Simulation summary

Q: What does transition-state theory on r2SCAN+rVV10 give for Mo(CO)6 adsorbed on amorphous SiO2 surface with an OH density of 4.1 nm⁻² (1.45 nm² supercell) (remark: not checked against measurements; one patch of a glass that a learned potential made; the slab has a lower form)?
A: The Arrhenius activation energy of molecular desorption at 250 °C is 0.64 eV, the log10 of the frequency factor for molecular desorption in s⁻¹ at 250 °C is 17.6, the base-10 logarithm of the rate constant for desorption of the intact molecule in s⁻¹ at 150 °C is 9.9, the base-10 logarithm of the rate constant for desorption of the intact molecule in s⁻¹ at 250 °C is 11.4, the base-10 logarithm of the rate constant for desorption of the intact molecule in s⁻¹ at 350 °C is 12.3 and the base-10 logarithm of the rate constant for desorption of the intact molecule in s⁻¹ at 450 °C is 13.0.